crystal & symmetry & system & method & result \\
\hline
Hf2Si3 & Pmmn, orthorhombic & (012) facet & r²SCAN+rVV10 & WF 4.69 eV \\
WAl6O12 & R-3, rhombohedral & temperature: 300, mass of: W, mass: 27.0 & Boltzmann equation in r²SCAN, with W's mass set to 27 & relative coherence contribution to the lattice thermal conductivity at 300 K (BTE, r2SCAN, one element's mass changed) 14.10 %; four-phonon contribution to the total scattering rate of heat-carrying phonons at 300 K with one element's mass modified (BTE, r2SCAN) 3.9 %; Λ50 at 300 K (phonon BTE, r2SCAN, mass of one element changed) 23.8 nm; lattice thermal conductivity along the a axis at 300 K from the Boltzmann transport equation in r2SCAN with the atomic mass of one element changed 8.69 W m⁻¹ K⁻¹; b-axis lattice thermal conductivity at 300 K (BTE, r2SCAN) with the atomic mass of one element changed 8.69 W m⁻¹ K⁻¹; lattice thermal conductivity along the c axis at 300 K (BTE, r2SCAN, one element's mass modified) 10.01 W m⁻¹ K⁻¹ \\
tetragonal scheelite VBiO4 & I41/a, tetragonal & - & HSE & theoretical band-gap energy 3.24 eV \\
In5S5Br & Pmn21, orthorhombic & - & r²SCAN & high-frequency dielectric constant ε∞ (r2SCAN) 7.70 \\
TaSm4N5 & C2/m, monoclinic & - & r²SCAN, for the best-conducting or the mean polarisation & lowest plasmon energy (best-conducting or mean polarization) 1.97 eV \\
AcLaO2Te & Cmcm, orthorhombic & - & r²SCAN+rVV10 & shear modulus 36 GPa; Young's modulus of elasticity 92 GPa \\
CoGaV3Se8 & R3m & - & r²SCAN & shear modulus 38 GPa; Young's modulus of elasticity 94 GPa \\
ReGaGe & I4mm & - & HSE & theoretical minimum direct energy gap 0.89 eV \\
half-Heusler PtTiGe & - & - & r²SCAN & net magnetic moment μ 0.00 Bohr magnetons per atom \\
TiGe2 & P6222, hexagonal & (22-43) facet & r²SCAN & WF 4.17 eV \\
BiNiO4 & I41md & - & r²SCAN+U & bulk modulus 146 GPa \\
Ti2SeS3 & P-3m1, trigonal & - & r²SCAN with spin-orbit coupling & r²SCAN bandgap Eg with SOC 0.00 eV \\
VPt2O6 & C2/m, monoclinic & temperature: 300, grain: 50 & Boltzmann equation in r²SCAN+U & average frequency-normalised phonon broadening at 300 K from r2SCAN+U Boltzmann transport calculations 1.82 % \\
MgAs2O6 & P-31m, trigonal & - & DD-RSH-CAM with spin-orbit coupling & theoretical band-gap energy 7.14 eV \\
Al4FeMnN6 & R3m, rhombohedral & wavelength: 555, thickness: 200 & PBEsol, from the optical spectrum & plasma frequency of the conduction electrons 2.56 eV \\
SnSc2Te & P63/mmc, hexagonal & - & r²SCAN+rVV10 & net magnetic moment μ 0.00 Bohr magnetons per atom \\